GaBPAs in R3m
functional: M06-SX
computed Eg: 0.71 eV

scandium gallium aluminum nitride ScGa3Al3N7 in Cm, -4.5% strain along the [010] axis, no transverse cell relaxation
functional: DFT-HSE06
computed Eg: 3.96 eV

As2SO2 in C2
functional: HSE12
computed Eg: 3.95 eV

BeCN2 in I-42d, (001) in-plane biaxial strain of -0.75%
functional: DFT-HSE06
computed Eg: 5.83 eV

magnesium cadmium tin telluride MgCd2Sn2Te5 in R-3m
functional: DFT-PBEsol
computed Eg: 0.00 eV

SnPt2S2Se4 in P3m1, +1.5% uniaxial strain along [0001]
functional: rev-vdW-DF2
computed Eg: 0.00 eV

In2AsP in Pmn21
functional: PBEsol+D3(BJ)
remark: doubtful: the gap is so narrow that the bands may be crossed or inverted
computed Eg: 0.03 eV

Ba2KO6I in R-3, +0.8% strain applied along the [11-20] axis
functional: DFT-HSE06
remark: doubtful: the cells may differ in a second way, such as a distortion that only some of them made, so their differences needn't come from the stated change
computed Eg: 4.77 eV

Sn5STe4 in Imm2
functional: DFT-HSE06
computed Eg: 0.37 eV

L12 Sn3La
functional: PBEsol+U
computed Eg: 0.00 eV
experimental value: band gap = 0 eV (a metal, no gap)

Fe-Ru-Pt-Ni compound FeRuPt4Ni4 in P4mm, (110) in-plane biaxial strain of +0.75%
functional: HSEsol
computed Eg: 0.00 eV

HgZnCu4Ge2S2Se6 in Cm, (001) in-plane biaxial strain of -1.5%
functional: DFT-r2SCAN
remark: doubtful: the gap is so narrow that the bands may be crossed or inverted
computed Eg: 0.11 eV

Ta-Cr compound Ta3Cr2 in I4/mmm, fixed V3Cr2 cell
functional: DFT-r2SCAN
computed Eg: 0.00 eV

CO2 in R-3m
functional: DD-PBE0
computed Eg: 12.03 eV

SrCa3Ge6 in Pm
functional: DFT-HSE06
computed Eg: 0.00 eV

lanthanum indium oxide La2InO2 in I4/mmm, (001) in-plane biaxial strain of -0.8%
functional: HSEsol
computed Eg: 0.00 eV

SnSeO in P31, (0001) in-plane biaxial strain of +0.5%
functional: B1WC
computed Eg: 2.02 eV

TaHf2S5Te in Cm
functional: rev-vdW-DF2
computed Eg: 0.00 eV

aluminum tin telluride Al2SnTe in I-42d, fixed Al2SnSe cell
functional: DFT-HSE06
computed Eg: 1.47 eV

cesium rubidium rhenium oxide CsRb2ReO4 in I-4, -3.6% strain applied along the [110] axis
functional: DFT-PBEsol
computed Eg: 1.86 eV

W-Ru compound WRu3 in Imm2, -4.5% strain applied along the [001] axis
functional: DFT-r2SCAN
computed Eg: 0.00 eV

Cu-In-Sn compound CuInSn in F-43m, +2% strain along the [100] axis, no transverse cell relaxation
functional: MVS
computed Eg: 0.00 eV

C16H10ZnN4S4 in C2, (010)-plane biaxial strain: +2%, cell clamped out of plane
functional: DD-r2SCANH
computed Eg: 4.90 eV

copper indium antimonide CuInSb in I4mm
functional: HSE03
computed Eg: 0.00 eV